Simulation summary

| formula | symmetry | system | functional | remark | result |
|---|---|---|---|---|---|
| luberoite (Pt5Se4) | - | (0 0 1)-oriented surface, outermost layer Pt, subsurface 2 Se | r²SCAN | - | work function φ 5.33 eV |
| alpha-quartz SiO2 | P3221 | interstitial F next to interstitial H | HSE | - | (0/+) CTL above the VBM 0.11 eV; (0/+) CTL below the CBM 7.67 eV; (2-/0) CTL above the VBM 6.53 eV; (2-/0) CTL below the CBM 1.25 eV |
| La2Y3Ni2 | C2/m | (20-1) surface, ending in La over Y | r²SCAN | - | work function φ 2.78 eV |
| orthorhombic YNiSi (0 0 1) surface | Pnma, No. 62 | outermost layer Y, subsurface NiSi | r²SCAN | - | work function φ 2.79 eV |
| monoclinic PtSnSe4 | C2/m, No. 12 | - | r2SCAN+rVV10 | - | monolayer electron affinity 4.73 eV; single-layer thickness (outermost atoms, center to center) 3.01 Å; interlayer distance in the bulk crystal 5.80 Å; closest interlayer contact distance 3.64 Å |
| monoclinic Bi5O7(NO3) | P21/c, No. 14 | Bi vacancy, site multiplicity 4, Wyckoff letter e, coordinates 0.3 0.56 0.41 | r2SCAN with HSE06 band edges | - | (3-/-) CTL above the VBM 1.88 eV; (3-/-) CTL below the CBM 2.03 eV |
| tetragonal HoOs2Si2 (0 0 1) surface | I4/mmm, No. 139 | outermost layer Ho, subsurface Si | r²SCAN | - | work function φ 2.65 eV |
| fluorite-type SrCl2 | - | Frenkel defect on the Cl sublattice | HSE | - | energy of formation as dissociated, fully charged defects 2.02 eV |
| rhombohedral LiTaO3 | - | Ni interstitial migration, +2 charge state, unpaired electrons: 2 | RPA+ on r2SCAN's orbitals | this method missed its lab check | migration energy within the (0 0 1) plane 2.07 eV |
| monoclinic Mg(NO3)3 (1 0 0) surface | Cc, No. 9 | outermost layer O, subsurface O and N | r²SCAN | - | work function φ 7.89 eV |
| hexagonal ZnS | P63mc, No. 186 | neutral Zn vacancy, 2b site (1/3, 2/3, 0.06), Zn-rich conditions | r²SCAN | - | E_f 4.66 eV |
| K2NiF4-type Ca2SiO4 | - | Al on the Si site | r2SCAN with HSE06 band edges | further charges may be stable | unpaired-spin count for q = 0 1; unpaired-spin count for q = -1 0.00 |